First-principles data

SrPdMnGe₂ (space group I4̄m2, #119), neutral manganese-on-palladium antisite, pure-element reservoirs, 25-atom supercell
functional: SevenNet-l3i5 (machine-learned potential)
formation energy: 1.03 eV

CoNi₂CuAl₄ (space group P4mm, #99), neutral nickel vacancy (site 1 of 2), pure-element reservoirs, 32-atom supercell
functional: GGA-PBEsol
formation energy: 1.26 eV

VAl2Cl8 (space group C2/c), neutral V interstitial, 44-atom cell, from the pure elements
functional: BEEF-vdW
remark: doubtful: it includes the strain energy of another functional's geometry
formation energy: 4.01 eV

Hf₃S₂SeTe₃ (space group P31m, #157), neutral selenium-on-tellurium antisite, pure-element reservoirs, 27-atom supercell
functional: HSE06+D3(BJ)
remark: doubtful: it includes the strain energy of another functional's geometry
formation energy: -0.76 eV

Zr₃HfO₈ (space group Pmm2, #25), neutral oxygen vacancy (site 1 of 6), pure-element reservoirs, 24-atom supercell
functional: WC
remark: doubtful: it includes the strain energy of another functional's geometry
formation energy: 6.43 eV

FeCo₂S₄ (space group I4₁/amd, #141), neutral sulfur vacancy, pure-element reservoirs, 28-atom supercell
functional: DFT-LDA
remark: doubtful: it includes the strain energy of another functional's geometry
formation energy: 4.95 eV

Mo₆IrCu (space group Pm3̄, #200), neutral iridium vacancy, pure-element reservoirs, 32-atom supercell
functional: PET-OMat-S (machine-learned potential)
formation energy: 4.13 eV

Y4ScP5 (space group I4/m), neutral Y interstitial, 30-atom cell, from the pure elements
functional: vdW-DF2
remark: doubtful: it includes the strain energy of another functional's geometry
formation energy: 3.65 eV